Calculated properties

gaseous VF3, name: vanadium trifluoride; ωB97X-D3(BJ); shortest center-to-ligand V-F distance: 1.741 Å; max. central atom-ligand distance d(V-F): 1.754 Å; smallest angle subtended at vanadium by two bonded fluorine atoms: 112 degrees; largest ∠F–V–F: 124 degrees